Simulation summary

[r²SCAN+rVV10] orthorhombic ErCsSiS4 (P212121, #19): formation energy = -1.68 eV per atom
[DFT (r2SCAN)] orthorhombic Pd3Pt intermetallic (Pmm2, #25): formation energy = 0.02 eV per atom
[r²SCAN+rVV10] monoclinic CsAgAu2Se2 (cesium silver gold selenide) (C2/m, #12): formation energy = -0.49 eV per atom
[DFT (r2SCAN)] rhombohedral LaRhPd2Ga4 intermetallic (R-3m, #166): formation energy = -0.73 eV per atom
[DFT (r2SCAN)] cubic La3Cu3Sb4 (lanthanum copper antimonide) (I-43d, #220): formation energy = -0.95 eV per atom
[r²SCAN+U+rVV10] MgVCl4 (P2/m): formation energy = -1.89 eV per atom
[DFT (r2SCAN)] tetragonal Hf2MnB2 (hafnium manganese boride) (P4/mbm, #127): formation energy = -0.64 eV per atom
[r²SCAN+rVV10] orthorhombic Sr2MnInSe5 (strontium manganese indium selenide) (Cmc21, #36): formation energy = -1.41 eV per atom
[DFT (r2SCAN)] Ba5Ga2Sn (I4/mcm): formation energy = -0.53 eV per atom
[r²SCAN+rVV10] rhombohedral RbLiPb2I6 (rubidium lithium lead iodide) (R3, #146): formation energy = -1.01 eV per atom
[r²SCAN+U] tetragonal TiNbO4 (titanium niobium oxide) (I41md, #109): formation energy = -3.11 eV per atom
[DFT (r2SCAN)] GdFe5P3 (Pnma): formation energy = -0.60 eV per atom
[r²SCAN+U] cubic Cs2SrNiF6 (cesium strontium nickel fluoride) (Fm-3m, #225): formation energy = -3.17 eV per atom
[DFT (r2SCAN)] Y6Mg5Bi (Immm): formation energy = -0.25 eV per atom
[r²SCAN+rVV10] lorándite TlAsS2: formation energy = -0.33 eV per atom
[DFT (r2SCAN)] rhombohedral Gd6OsO12 (gadolinium osmium oxide) (R-3, #148): formation energy = -3.22 eV per atom